Ge$_{2}$SSe, atomically thin sheet, +1% biaxial strain in its plane by WC -> hole mass (harmonic mean over directions) 0.201 m_e, energy relative to the unstrained cell 1.478 meV/atom, mean in-plane stress, positive in tension 0.657 N/m
Ga$_{5}$P$_{2}$As$_{2}$Sb [Cm], -1% biaxial strain in the (001) plane by PBEsol (remark: doubtful) -> hole mass (harmonic mean over directions) 0.112 m_e
TiHfSr$_{2}$O$_{6}$ [I4/m], -0.5% biaxial strain in the (001) plane by PBEsol (remark: doubtful) -> hole mass (harmonic mean over directions) 1.815 m_e
Al$_{5}$In$_{3}$As$_{8}$ [P3m1] by r²SCAN -> hole mass (harmonic mean over directions) 0.252 m_e
2H-GaAs by r²SCAN -> hole mass (harmonic mean over directions) 0.138 m_e, shear modulus (Hill average) 46.63 GPa, Young's modulus (Hill average) 115.3 GPa, elastic constant C11 140.4 GPa, elastic constant C12 46.04 GPa [lab value: GaAs (F-43m): shear modulus = 48.7 GPa, Young's modulus = 119 GPa (single crystal); GaAs (zinc blende, F-43m): hole mass = 0.5 m_e]
Zr$_{2}$PbBaO$_{6}$ [P4/mmm] by r²SCAN (remark: doubtful) -> hole mass (harmonic mean over directions) 1.552 m_e
ReO3-type WO$_{3}$, -3% uniaxial strain along [110], other dimensions held by PBE (remark: doubtful) -> hole mass (harmonic mean over directions) 1.713 m_e, energy relative to the unstrained cell 16.66 meV/atom
AlScN$_{2}$ [Cm], -1% biaxial strain in the (010) plane by SCAN -> hole mass (harmonic mean over directions) 2.767 m_e
In$_{2}$GeSiO$_{7}$ [Cm], -3% biaxial strain in the (001) plane by r²SCAN -> hole mass (harmonic mean over directions) 1.706 m_e
CdPbS$_{2}$ [P3m1], on the lattice of PbCdSe2 by GLLB-SC (remark: doubtful) -> hole mass (harmonic mean over directions) 1.010 m_e
AlGa$_{5}$P$_{4}$As$_{2}$ [P3m1], -0.8% uniaxial strain along [11-20] by WC -> hole mass (harmonic mean over directions) 0.166 m_e
Pb$_{3}$Mg$_{2}$Se$_{5}$ [I4/mmm], -0.8% uniaxial strain along [100] by PBE -> hole mass (harmonic mean over directions) 0.213 m_e, energy relative to the unstrained cell 0.338 meV/atom, uniaxial stress, positive in tension -0.491 GPa
Ag2ZnC4N4S4 [C2/c], -1.5% uniaxial strain along [100] by PBEsol (remark: doubtful) -> hole mass (harmonic mean over directions) 2.857 m_e
SnSi$_{3}$O$_{8}$ [P3m1] by SCAN -> hole mass (harmonic mean over directions) 2.177 m_e
Hg$_{5}$CdTe$_{6}$ [C2], +3% biaxial strain in the (001) plane by LDA (remark: doubtful: the gap is so narrow that the bands may be inverted) -> hole mass (harmonic mean over directions) 0.545 m_e
SnSe2 [Ibam] by r2SCAN+D3(BJ) -> hole mass (harmonic mean over directions) 0.552 m_e
PtP$_{2}$SnSe$_{6}$ [C2], +1% uniaxial strain along [001], other dimensions held by rev-vdW-DF2 -> hole mass (harmonic mean over directions) 2.149 m_e, energy relative to the unstrained cell 0.183 meV/atom, uniaxial stress, positive in tension 0.276 GPa
MoWO$_{6}$ [P4/mmm] by r²SCAN (remark: doubtful) -> hole mass (harmonic mean over directions) 1.868 m_e
SnGeCO [R3m] by PBEsol -> hole mass (harmonic mean over directions) 0.541 m_e
InNa$_{5}$S$_{4}$ [P2$_{1}$/m], +1.5% biaxial strain in the (010) plane, other dimensions held by PBEsol -> hole mass (harmonic mean over directions) 0.656 m_e, energy relative to the unstrained cell 1.169 meV/atom, mean in-plane stress, positive in tension 0.769 GPa
TiSi$_{4}$C$_{5}$ [R3m] by GFN1-xTB (tight binding) -> hole mass (harmonic mean over directions) 1.302 m_e
Al$_{3}$GaIn$_{2}$N$_{6}$ [Cm], -3.6% biaxial strain in the (001) plane, other dimensions held by PBE (remark: doubtful) -> hole mass (harmonic mean over directions) 1.087 m_e
Al$_{5}$P$_{4}$As [R3m] by AM05 -> hole mass (harmonic mean over directions) 0.354 m_e
PbCdO$_{2}$ [P4mm], at 4.5 GPa by GLLB-SC -> hole mass (harmonic mean over directions) 0.514 m_e